{"formula": "delafossite CuAlO2", "sg": "R-3m", "case": "+3% biaxial strain in the (10-10) plane", "xc": "LDA", "E(ε) − E(0) [meV atom⁻¹]": 26.15, "mean in-plane stress (negative in compression) [GPa]": 13.78}
{"formula": "Hg2Be4S3Se3", "sg": "P3m1", "xc": "PET-MAD-S 1.6 (machine-learned potential)", "heat of formation [eV atom⁻¹]": -0.7}
{"formula": "wolframite-type InVO4", "case": "+3% biaxial strain in the (001) plane, other dimensions held", "xc": "r2SCAN", "static relative permittivity": 36}
{"formula": "Pb2SnSSe2", "sg": "Imm2", "xc": "vdW-DF", "mean atomic volume [Å³/atom]": 31}
{"formula": "Sc2Pt3Zn", "sg": "P-3m1", "xc": "PBEsol", "mean atomic volume [Å³/atom]": 16}
{"formula": "LaTeI", "sg": "P4/nmm", "xc": "r2SCAN", "frequency of the lowest Γ-point optical mode (negative values denote imaginary frequencies) [cm^-1]": 44.01}
{"formula": "Sr2NF", "sg": "R-3m", "xc": "HSE06", "calculated energy band gap [eV]": 2.6}
{"formula": "AlPd2", "sg": "I4/mmm", "xc": "r2SCAN", "remark": "without LO-TO splitting", "highest-frequency Γ mode without LO–TO splitting [cm^-1]": 313}
{"formula": "TiZr3SSe7", "sg": "P3m1", "xc": "r2SCAN+D3(BJ)", "calculated energy band gap [eV]": 0.3}
{"formula": "MnPdO4", "sg": "P-1", "xc": "r2SCAN+rVV10", "cell parameter a [Å]": 2.935, "unit-cell edge length b [Å]": 5.119, "c [Å]": 5.220, "ρ_calc [g/cm^3]": 5.764, "average nearest-neighbour interatomic distance [Å]": 1.920}
{"formula": "In2Te", "sg": "Cmcm", "case": "+2% biaxial strain in the (100) plane, other dimensions held", "xc": "PET-OMAD-S (machine-learned potential)", "frequency of the lowest Γ-point optical mode (negative values denote imaginary frequencies) [cm^-1]": 17.47}
{"formula": "PbGe3", "sg": "R-3m", "xc": "HSE06", "mean atomic volume [Å³/atom]": 27}
{"formula": "YZr2Au", "sg": "P4mm", "xc": "PBEsol", "heat of formation [eV atom⁻¹]": -0.3}
{"formula": "V2AlC MAX phase", "sg": "P6_3/mmc", "case": "-1% uniaxial strain along [11-20]", "xc": "LDA", "calculated energy band gap [eV]": 0.0, "observed": "unstrained V2AlC (MAX phase, P63/mmc): band gap = 0 eV (a metal, no gap)"}
{"formula": "As2OSeS", "sg": "P1", "xc": "r2SCAN+D4", "remark": "doubtful: it includes the strain energy of another functional's geometry", "excess enthalpy over a mechanical mixture of P1 As2OS2 and P1 As2OSe2 [meV atom⁻¹]": 12.33}
{"formula": "AgCu2Al", "sg": "P-6m2", "xc": "EAM (force field)", "Hill-averaged shear modulus G_H [GPa]": 27.89, "aggregate Young's modulus Y (VRH) [GPa]": 76.84, "second-order elastic constant C11 [GPa]": 157.2, "second-order elastic constant C12 [GPa]": 101.8, "second-order elastic constant C13 [GPa]": 73.64, "second-order elastic constant C33 [GPa]": 137.9}